DFT results

Compound, Symmetry, Case, Method, Remark, Result
"a-Si3N4 surface (4.3 NH2 nm⁻², 4.3 NH nm⁻²)", -, "band of the antisymmetric N-H stretch of weakly hydrogen-bonded NH2 bonded to Hf and Si (one mode per cell) at the reacting site after the step N-H* + HfCl4 → N-HfCl3* + HCl, lateral cell size 1.2 nm²", rev-vdW-DF2, "one small patch, and a learned potential made the glass; the product may have lower forms", avg. bond length (stretching bonds) 1.026 angstrom
a-SiO2 with an areal fluorine density of 4.1×10¹⁴ cm⁻², -, "etch step (*O)3SiF + Cl(g) → (*O)2SiClF + *O• (Cl• breaking the Si-O back bond, from the Si side), one Si at the site coordinated before the step to F at 1.56 Å and O at 1.61, 1.62 and 1.63 Å, 1.45 nm² simulation cell", transition-state theory on HSE06-D3(BJ)//r²SCAN+rVV10, "this method missed its lab check on barriers; one patch of a glass that a learned potential made; one site of one small amorphous model; semilocal DFT tends to lower or remove radicals' barriers; the surface is metastable, as it has a lower form; without the halogen atom's spin-orbit coupling", "log10 of the gas-surface reaction rate per open site in s⁻¹ at 1 Torr and 25 °C, gas phase as the initial state -12.4; log10 of the gas-surface reaction rate per open site in s⁻¹ at 1 Torr and 250 °C, gas phase as the initial state -5.5; log10 of the gas-surface reaction rate per open site in s⁻¹ at 1 Torr and 600 °C, gas phase as the initial state -1.7"
CH2C(CH2)NH(ads) → CH2C(CH2)N(ads) + H(ads) on HfN(100) with mixed Hf/N termination, -, -, rev-vdW-DF2, this method missed its lab check, "ETS − EIS, with the adsorbed reactant as initial state 1.51 eV"
VN, #225, "sheared along [11-2] on (111), cell otherwise free to relax", r²SCAN, "in r2SCAN the structure is unstable, or nearly so, even before it's strained", normal strain εn across the shear plane at γ = 21% 5.4 %; normal strain εn across the shear plane at γ = 24.5% 6.4 %; normal strain εn across the shear plane at γ = 28% 7.5 %; normal strain εn across the shear plane at γ = 31.5% 8.8 %; normal strain εn across the shear plane at γ = 35% 10.2 %; normal strain εn across the shear plane at γ = 38.5% 11.7 %
bare (111)-oriented iridium surface, -, "C atom (in C2H5Ga; bonded to 3 H and C) of reacted GaEt3 (split into C2H5Ga (on Ir) and 2 × C2H5 (on Ir)), coverage = 0.98/nm2", PBEsol ΔSCF on r²SCAN+rVV10 geometries, "not checked against measurements; other products may be lower; a charge-transfer final state, so the main line may lie higher", C 1s core-level shift vs. C bonded to 3 H and C in gaseous TEGa (adsorbate-free surface work function added) -0.23 eV
an N dangling bond (backed by three Ga) with added F near the interface of SiO2 on the polar faces of GaN, -, "1.1 Å into the GaN from interface 2, the N face, (000-1), of GaN against SiO2", HISS, "one site in one model; the site was built around H, so may be tight; a lower structure may be missing; the passivant doesn't stay bonded at the defect; the defect moves or rebonds away from this site; not checked against measurements", "E_pass (vs. F2 molecules, EF at GaN midgap, exothermic if negative) -1.18 eV; passivation reaction energy (negative if exothermic) from HF, releasing 1/2 H2, Fermi level at mid-gap of GaN 1.86 eV"
monoclinic ZrO2, -, "C interstitial (C_i), net magnetization 1 μB (q = +3), 0 μB (q = +2), metastable geometry for q = +2", DD-r²SCAN + one-dimensional multiphonon theory with HSE06 coupling, "one charge is never the lowest (negative U); the host also self-traps holes; the repulsion is overstated; such values missed their lab check badly, and real capture can be far faster", "direct multiphonon hole capture cross-section at room temperature, charge state +2 5e-21 cm²"
orthorhombic PbZrO3, -, substitutional Co impurity at the Zr site (Co_Zr), r²SCAN with HSE06 band edges, such peaks were too low in GaN; this method missed its lab check on levels, PL band maximum ħω_max for radiative capture of a CBM electron in charge state -1 1.18 eV
gas-phase formation of Pt(SiCl3)Cl(CO)2 and HCl from PtCl2(CO)2 and SiHCl3 by silylation, -, -, PW6B95-D3(BJ)//ωB97X-D3(BJ), not checked against measurements; a lower saddle may exist, relative enthalpy ΔH of the singlet TS in step 1 of 2 at 298 K (separated reactants as zero) 124.6 kJ/mol
"RuF5* on CsCl-structured RuSi(110), Ru/Si-terminated, precovered with 6.2 Cl nm⁻²", -, simulation cell of 0.97 nm² in the surface plane, RPBE//rev-vdW-DF2, "the search may have missed a lower arrangement of the layer; a rough estimate, and no saddle", "adlayer penetration energy, referenced to the gas-phase molecule 0.78 eV"
gas-phase oxidative addition Pt(CH3)2(cod) + H2S → PtH(CH3)2(cod)(SH), -, "cod: 1,5-cyclooctadiene", transition-state theory with Eckart tunneling on PBE0-D3(BJ)//ωB97X-D3(BJ), "the same calculation in ωB97M-V missed its lab check on rates; part of the path wasn't followed, so the barrier may be higher; may be far slower at low pressure", log₁₀ of the second-order rate constant (cm³ molecule⁻¹ s⁻¹) in the infinite-pressure limit at 100 °C -26.1; log₁₀ of the second-order rate constant (cm³ molecule⁻¹ s⁻¹) in the infinite-pressure limit at 200 °C -23.5; log₁₀ of the second-order rate constant (cm³ molecule⁻¹ s⁻¹) in the infinite-pressure limit at 300 °C -21.7; log₁₀ of the second-order rate constant (cm³ molecule⁻¹ s⁻¹) in the infinite-pressure limit at 400 °C -20.5
reaction Ru(cymene)(tmm)* + O* → Ru(tmm)* + cyclo[C(CH(CH3)2)CH(O)CHC(CH3)CHCH]* on Ru(0001) precovered with 7.5 O per nm², -, "1.59 nm² cell, cymene: p-cymene, tmm: trimethylenemethane", RPBE//rev-vdW-DF2, "the clean surface's value is doubtful; only an estimate, as no saddle converged; the clean surface's cell may differ in width; it binds differently on the clean surface", "TS energy shift, covered minus clean surface, gas-referenced 1.97 eV"